Relaxed structures from a DFT study of these cases:
- bis(ethylcyclopentadienyl)ruthenium adsorbed on a full inhibitor layer of butylphosphonic acid (bound by BuPO3H2 → PC4H10O3* + ½ H2; 5.4 per nm²) on bare Co(0001)
- the reaction Ru(EtCp)2 → Ru(EtCp)* + EtCp* (Ru(EtCp)2 = bis(ethylcyclopentadienyl)ruthenium) at a full inhibitor layer of butylphosphonic acid (bound by BuPO3H2 → PC4H10O3* + ½ H2; 5.4 per nm²) on bare Co(0001)
- the reaction Ru(EtCp)2 → C14H17Ru* + H* (by C-H scission; Ru(EtCp)2 = bis(ethylcyclopentadienyl)ruthenium) at a full inhibitor layer of butylphosphonic acid (bound by BuPO3H2 → PC4H10O3* + ½ H2; 5.4 per nm²) on bare Co(0001)
- the reaction [C4H9O3P]H* + Ru(EtCp)2 → [C4H9O3P]Ru(EtCp)* + EtCpH (Ru(EtCp)2 = bis(ethylcyclopentadienyl)ruthenium) at a full inhibitor layer of butylphosphonic acid (bound by BuPO3H2 → PC4H10O3* + ½ H2; 5.4 per nm²) on bare Co(0001)
- bis(ethylcyclopentadienyl)ruthenium adsorbed on a full inhibitor layer of butylphosphonic acid (bound by BuPO3H2 → PC4H10O3* + ½ H2; 5.4 per nm²), less one molecule per cell, on bare Co(0001)
- the reaction Ru(EtCp)2 → C14H17Ru* + H* (by C-H scission; Ru(EtCp)2 = bis(ethylcyclopentadienyl)ruthenium) at a full inhibitor layer of butylphosphonic acid (bound by BuPO3H2 → PC4H10O3* + ½ H2; 5.4 per nm²), less one molecule per cell, on bare Co(0001)
- the reaction [C4H9O3P]H* + Ru(EtCp)2 → [C4H9O3P]Ru(EtCp)* + EtCpH (Ru(EtCp)2 = bis(ethylcyclopentadienyl)ruthenium) at a full inhibitor layer of butylphosphonic acid (bound by BuPO3H2 → PC4H10O3* + ½ H2; 5.4 per nm²), less one molecule per cell, on bare Co(0001)
- the reaction Ru(EtCp)2 → Ru(EtCp)* + EtCp* (Ru(EtCp)2 = bis(ethylcyclopentadienyl)ruthenium) at a full inhibitor layer of butylphosphonic acid (bound by BuPO3H2 → PC4H10O3* + ½ H2; 5.4 per nm²), less one molecule per cell, on bare Co(0001)

They can include metastable forms and reference structures, such as a clean host or a free molecule. Learned potentials proposed many of the starting structures, and made any amorphous part.

A slab (C28Co112H70O21P7, net moment 201.9 μB), relaxed in r2SCAN+rVV10 with the first 56 atoms held:
238
Lattice="13.0347 0 0 -6.5174 11.2884 0 0 0 27.5" pbc="T T F"
Co 3.724 0.537 6
Co 10.242 0.537 6
Co -0.466 1.344 6
Co 6.052 1.344 6
Co 1.862 2.15 6
Co 8.38 2.15 6
Co 4.19 2.957 6
Co 10.707 2.957 6
Co 0 3.763 6
Co 6.517 3.763 6
Co 2.328 4.569 6
Co 8.845 4.569 6
Co -1.862 5.375 6
Co 4.655 5.375 6
Co 0.465 6.182 6
Co 6.983 6.182 6
Co -3.724 6.988 6
Co 2.793 6.988 6
Co -1.397 7.794 6
Co 5.121 7.794 6
Co 0.931 8.601 6
Co 7.448 8.601 6
Co -3.259 9.407 6
Co 3.259 9.407 6
Co -0.931 10.213 6
Co 5.586 10.213 6
Co -5.121 11.02 6
Co 1.397 11.02 6
Co 5.121 0.269 8.001
Co 11.638 0.269 8.001
Co 0.931 1.075 8.001
Co 7.448 1.075 8.001
Co 3.259 1.881 8.001
Co 9.776 1.881 8.001
Co -0.931 2.688 8.001
Co 5.586 2.688 8.001
Co 1.397 3.494 8.001
Co 7.914 3.494 8.001
Co 3.724 4.3 8.001
Co 10.242 4.3 8.001
Co -0.465 5.107 8.001
Co 6.052 5.107 8.001
Co 1.862 5.913 8.001
Co 8.38 5.913 8.001
Co -2.328 6.719 8.001
Co 4.19 6.719 8.001
Co 0 7.526 8.001
Co 6.517 7.526 8.001
Co -4.19 8.332 8.001
Co 2.328 8.332 8.001
Co -1.862 9.138 8.001
Co 4.655 9.138 8.001
Co 0.466 9.945 8.001
Co 6.983 9.945 8.001
Co -3.724 10.751 8.001
Co 2.793 10.751 8.001
Co 3.738 0.546 10.048
Co 10.256 0.543 10.02
Co -0.463 1.376 10.025
Co 6.072 1.377 10.037
Co 1.879 2.185 10.049
Co -3.717 6.993 10.047
Co 2.81 6.99 10.038
Co -1.381 7.8 10.023
Co 5.129 7.817 10.045
Co 7.471 8.626 10.04
Co -3.231 9.437 10.027
Co -0.891 10.224 10.032
Co 8.375 2.179 10.068
Co 4.2 2.982 10.083
Co 10.726 2.98 10.056
Co 0.02 3.776 10.136
Co 6.528 3.78 10.098
Co 2.341 4.566 10.102
Co 8.844 4.574 10.1
Co -1.836 5.382 10.075
Co 4.67 5.358 10.09
Co 0.468 6.172 10.073
Co 7.001 6.174 10.054
Co 0.95 8.627 10.054
Co 3.288 9.416 10.059
Co 5.616 10.2 10.086
Co -5.104 11.013 10.065
Co 1.399 11.026 10.098
Co 5.2 0.296 11.905
Co 11.664 0.26 11.906
Co 0.915 1.081 11.874
Co 9.784 1.899 11.917
Co 4.233 6.738 11.922
Co 6.584 7.539 11.895
Co -4.151 8.377 11.931
Co -1.848 9.156 11.923
Co 3.221 1.868 11.967
Co 5.547 2.666 12.015
Co 10.244 4.337 11.994
Co 1.88 5.964 11.97
Co -2.304 6.777 11.956
Co 0.015 7.564 11.956
Co 2.339 8.342 11.957
Co -3.696 10.763 12.038
Co 2.843 10.778 11.968
Co 7.53 1.086 12.062
Co -0.976 2.659 12.063
Co 1.384 3.482 12.117
Co 7.86 3.498 12.067
Co 3.699 4.317 12.11
Co -0.483 5.104 12.089
Co 6.078 5.17 12.056
Co 8.451 5.961 12.052
Co 4.653 9.123 12.085
Co 0.456 9.945 12.066
Co 7.019 9.959 12.083
O 1.246 7.167 13.567
O 2.977 0.566 13.729
O 8.81 0.555 13.672
O 9.574 5.29 13.722
O 5.408 1.256 13.789
O 5.854 5.821 14.032
O -1.04 2.3 14.1
O 1.349 3.145 14.085
O -0.494 5.414 14.097
O 0.549 10.096 14.15
O 6.962 10.169 14.109
O 7.897 3.472 14.156
O 3.629 4.609 14.182
O 4.717 8.961 14.174
P 4.259 0.602 14.575
H 10.84 2.94 14.745
P 0.513 6.375 14.689
H 6.42 7.088 14.692
H -0.885 10.233 14.653
H 0.737 0.279 14.794
H 6.581 3.524 14.816
P 9.031 4.3 14.773
H 3.488 9.561 14.803
P 1.688 10.918 14.75
P 0.274 2.458 14.897
P 4.928 4.947 14.897
P 6.042 9.24 14.897
H 2.271 5.142 14.992
O -1.825 10.433 14.978
H -1.063 7.991 15.136
O 6.777 7.888 15.199
O 5.705 3.664 15.33
O 0.747 1.06 15.421
O 10.139 3.385 15.353
O 2.772 9.998 15.386
O 1.625 5.675 15.547
H 6.937 1.331 15.781
C -0.274 7.565 15.764
H 3.209 2.246 15.871
H 7.689 5.867 15.942
H 0.459 8.36 15.928
C 7.682 0.619 16.145
C 3.881 1.419 16.122
H -0.61 4.188 16.225
C 8.509 5.208 16.225
H 3.878 6.609 16.21
H 5.204 10.945 16.244
H 8.564 1.205 16.432
C 4.572 5.795 16.436
H 4.802 1.865 16.498
C -0.053 3.281 16.461
H 9.352 5.865 16.469
C 5.722 10.01 16.483
H -4.099 11.233 16.73
H 5.509 6.253 16.768
H 0.911 3.599 16.869
H 6.69 10.304 16.898
H 11.323 2.004 17.012
H -1.483 6.211 16.959
H 4.056 8.732 17.028
H -0.26 10.544 17.025
C -0.854 7.098 17.099
C 3.263 0.484 17.164
H 7.263 3.732 17.188
H 3.083 4.424 17.196
C 0.644 11.086 17.325
C 8.137 4.343 17.431
C -0.817 2.432 17.476
C 4.011 4.894 17.536
H -1.525 7.891 17.451
C 4.915 9.211 17.505
H -2.518 11.018 17.456
H 1.386 10.328 17.601
H 8.954 3.65 17.656
H 4.717 4.08 17.738
H -0.198 1.589 17.798
H 0.732 5.905 17.947
H 5.534 8.411 17.924
H 2.1 2.037 18.08
H 0.946 7.632 18.135
C 0.196 6.831 18.175
H 3.805 10.917 18.162
H 6.142 1.447 18.259
H -1.855 4.097 18.334
C 2.796 1.251 18.394
H 7.085 5.947 18.405
C 6.853 0.661 18.542
H 3.079 6.514 18.589
C 4.411 10.124 18.617
C -1.232 3.264 18.682
C 7.835 5.19 18.663
H 3.651 1.767 18.847
C 3.739 5.671 18.818
H 7.766 1.18 18.856
H 8.736 5.745 18.949
H -5.262 11.141 18.993
H -0.341 3.721 19.131
H 5.264 10.629 19.086
H 4.677 6.107 19.181
H 2.718 8.917 19.233
H 10.148 2.012 19.309
C 2.125 0.355 19.425
H -1.155 10.637 19.407
H 6.42 3.827 19.576
H 2.164 4.385 19.566
H -1.192 6.017 19.634
C -0.403 6.771 19.573
C 11.051 2.46 19.733
C 3.595 9.398 19.676
C -0.226 11.134 19.698
C 7.342 4.355 19.836
H -0.843 7.733 19.85
H -3.709 10.869 19.78
C 3.115 4.807 19.904
H 0.479 10.359 20.008
H 11.669 1.646 20.118
H 8.082 3.602 20.12
H 3.769 3.972 20.168
H 4.184 8.616 20.163
H 1.784 0.925 20.292
H 0.353 6.519 20.322
H 3.245 10.084 20.449
H 6.077 0.471 20.567
H 10.751 3.083 20.578
H 7.138 4.971 20.714
H 2.922 5.38 20.812
